Simulation summary

When In₅GaSb₆ (No. 12) is calculated with DFT (LDA) (remark: doubtful: it includes the strain energy of another functional's geometry), the ΔEf is 0.0 eV atom⁻¹.
We ran DFT (LDA) on AuGaGeSe₄ (No. 82) (remark: doubtful: it includes the strain energy of another functional's geometry) and found that its ΔEf is -0.3 eV atom⁻¹.
When barium digermanate (BaGe₂O₅) (No. 2) is calculated with SevenNet-0 (machine-learned potential), the ΔEf is -2.0 eV atom⁻¹.
When Co₂NiSi₆ (No. 164) is calculated with DFT-r2SCAN, the ΔEf is -0.4 eV atom⁻¹.
When Al₃B₅N₈ (No. 44) is calculated with DFT (LDA), the ΔEf is -1.2 eV atom⁻¹.
We ran MACE-MPA-0 (machine-learned potential) on CdZn₂O₃ (No. 119) and found that its ΔEf is -1.4 eV atom⁻¹.
When CuMnVF₆ (No. 102) is calculated with DFT-PBEsol, the ΔEf is -2.2 eV atom⁻¹.
We ran MACE-MPA-0 (machine-learned potential) on ordered Ti₀.₅Zr₀.₅Si (No. 26) and found that its ΔEf is -0.8 eV atom⁻¹.
We ran DFT-PBE on Zr2NiCo3 (R-3m) and found that its ΔEf is -0.3 eV atom⁻¹.
When Pt₃Cd₃Ge₂ (No. 25) is calculated with DFT-PBEsol, the ΔEf is -0.1 eV atom⁻¹.
As measured, GaSb (F-43m) has a formation enthalpy of -41.8 kJ/mol, or -0.217 eV/atom (298 K). We ran DFT-PBEsol on GaSb (P4/mmm) and found that its ΔEf is 0.1 eV atom⁻¹.
We ran MACE-MPA-0 (machine-learned potential) on K₂AuMnCl₆ (No. 164) and found that its ΔEf is -1.3 eV atom⁻¹.